Simulation summary

r2SCAN predicts that Rh at the Σ13 (510)[001] symmetric tilt grain boundary in bcc Mo (one solute atom per 0.76 nm²) (remark: not checked against measurements) has a segregation energy to the free surface, referenced to a substitutional solute in bulk Mo, without solute migration to another surface site after cleavage (negative favours segregation) of -1.70 eV.